DFT results

crystal  symmetry  case  functional  remark  formation energy E_f [eV]
KBrF4  I4/mcm, No. 140  neutral F self-interstitial (F(i)), 24-atom cell, from the pure elements  r2SCAN  -  0.27
Sc3O  P63/mcm  neutral Sc interstitial, 24-atom cell, O-rich  mBEEF  doubtful: it includes the strain energy of another functional's geometry  5.24